Computed values

crystal, symmetry, case, method, remark, result
(001) rock-salt ZrN surface, Fm-3m, film thickness 9.2 Å, DFT (LDA), -, "near-Fermi-level density of states (DOS, window half-width ≈ 0.2 eV) 0.442 states/eV per atom"
(11-20) AuCuSn2 surface, P312, film thickness 11.0 Å, DFT (r2SCAN), -, "near-Fermi-level density of states (DOS, window half-width ≈ 0.2 eV) 0.395 states/eV per atom"
LaPd2Ge2, I4/mmm, "(100) surface, 4.4 Å film", DFT-PBE, -, work function φ 4.00 eV
Pt10TlInAsP, Pmm2, -, DFT-PBEsol, -, average distance between In and its 12 nearest neighbours 2.844 Å
TaWS3Te, P3m1, "Sb substituting for Ta, 1 in 4", r2SCAN+D3(BJ), -, length of lattice vector a 3.390 Å; c 12.63 Å; average nearest-neighbor distance at the 6-coordinate dopant site 2.628 Å; relative change in volume per atom 3.236 %
HgZnSSe, R3m, -, MACE-MPA-0 (machine-learned potential), -, G_Hill 19.18 GPa; E_Hill 51.30 GPa; C11 80.94 GPa; C12 37.30 GPa; C13 33.40 GPa; C33 104.4 GPa
FeCoNi, P3m1, "(11-20) surface, 6.3 Å film", PW91, -, work function φ 3.99 eV
(10-11) t-Te surface, -, film thickness 5.3 Å, DFT-PBE, -, specific surface energy 0.44 J/m2
FeCoPd4, Cm, -, SevenNet-0 (machine-learned potential), -, G_Hill 35.43 GPa; E_Hill 98.65 GPa; maximum phonon frequency at Γ (simulation cell) 207.9 1/cm; ν_VRH 0.392; aggregate compressional wave velocity V_P 4.345 km s⁻¹; shear sound speed (polycrystalline) 1.831 km s⁻¹
Hf2TaS5Se, Cm, "2D sheet, layer count 2", PBE+D3(BJ), -, energy of cleavage 0.48 J/m2
WSSe, -, 2D sheet, BLYP, doubtful, ionization potential 5.51 eV
(110) MgHg2 surface, I4/mmm, film thickness 10.8 Å, DFT-PBEsol, doubtful, "near-Fermi-level density of states (DOS, window half-width ≈ 0.2 eV) 0.338 states/eV per atom"
NbTiO4, I-4m2, "(100) surface, 5.9 Å film", revPBE, doubtful: it includes the strain energy of another functional's geometry, specific surface energy 0.58 J/m2
Ba2ZrNbO6, Fm-3m, -, DFT-PBE, -, length of lattice vector a 8.356 Å
Co2NiSi6, P-3m1, -, PET-OMat-S (machine-learned potential), -, cell volume per atom 12.9 Å³ per atom
VSnS4, C2/m, -, r2SCAN+rVV10, -, net spin moment 0.17 Bohr magnetons per atom